| Compound | Space group | Case | Functional | Remark | Result | measured |
|---|---|---|---|---|---|---|
| Ca2BiSbO6 | #146 | (01-12) surface plane | r2SCAN | - | surface energy 0.9 J/m² | - |
| Ca4(CN2)N2 | Pnma | - | HSE06 | - | calculated band gap 2.6 eV | - |
| SrBiSbO6 | #149 | - | r2SCAN | - | density 6.21 g/cm³; energy above competing phases 15 meV/atom; cohesive energy 4.41 eV/atom | - |
| CsSrRu3IrAs4 | #25 | - | r2SCAN | - | bulk modulus 63 GPa | - |
| Hg3Te2Cl2 | #199 | - | r2SCAN+rVV10 | - | calculated band gap 2.1 eV | band gap = 3.0 eV |
| Ca3Ga2Te2O12 | #1 | (001) surface plane | r2SCAN | - | surface energy 1.1 J/m² | - |
| NaGe2 | #12 | - | a learned potential, on a structure that the potential relaxed and DFT didn't | - | volume by a learned potential, on a structure that it relaxed and DFT didn't 23.35 Å³ per atom; formation energy by a learned potential, on a structure that it relaxed and DFT didn't -0.053 eV per atom; energy above rivals by a learned potential, on a structure that it relaxed and DFT didn't 53 meV per atom | - |
| Ba4Sb2O | #54 | - | an optimally tuned hybrid (PBE-based) | - | tuned share of exact exchange at short range 35.2 %; spread of the Wannier function that it's tuned on 4.79 Å² | - |
| YPt8 | #139 | - | r2SCAN | - | density 18.86 g/cm³; energy above competing phases 50 meV/atom; cohesive energy 5.95 eV/atom; states at Fermi level 1.07 per eV per atom | - |
| phenakite-type Be2GeO4 | - | - | HSE06 | - | volume 9 Å³ per atom | - |
| BeGaAlGeN4 | #82 | - | a fit to the RPA's screening (on r2SCAN's bands) | - | inverse range of the screening 1.44 Å⁻¹ | - |
| CuHf3V8O24 | #2 | - | HSE06 | - | net magnetic moment 0.0 μB per atom | - |
| LaNiIrGa2 | #129 | (001) surface plane | r2SCAN | on the La side of (001), C next to La, H to Ir | energy of CH4's fragments side by side in r2SCAN -0.25 eV | - |
| Sr2Pd2In | C2/c | - | r2SCAN+rVV10 | - | formation energy -0.7 eV per atom | - |
| H3P7O9 | P-1 | - | r2SCAN | - | formation energy -1.4 eV per atom | - |
| L21 Ru2TiAl | - | - | r2SCAN | - | shear modulus 98 GPa; Young's modulus 256 GPa | - |
| Ba2Sc8Mg6Zr8PdC11 | #166 | - | r2SCAN | - | shear modulus 44 GPa; Young's modulus 110 GPa | - |
| AgCd2AlS4 | #31 | (010) surface plane | r2SCAN+rVV10 | - | surface energy 0.5 J/m² | - |
| TaMo2O6 | #102 | - | r2SCAN+U | - | formation energy -2.5 eV per atom | - |
| Mg3Rh2Cu2CdSb4 | #115 | (113) surface plane | r2SCAN+rVV10 | - | surface energy 1.2 J/m² | - |
| CdAl2O4 (cadmium aluminum oxide) | #62 | - | r2SCAN | - | density 5.82 g/cm³; energy above competing phases 49 meV/atom; cohesive energy 5.48 eV/atom | - |
| RuIrSiP | #14 | - | r2SCAN | - | volume 14 Å³ per atom | - |
| CeGdN2 | #166 | - | r2SCAN | the magnetic order is undecided | net magnetic moment 1.6 μB per atom | - |
| SrHfAs2 | #166 | - | r2SCAN+rVV10 | - | bulk modulus 77 GPa | - |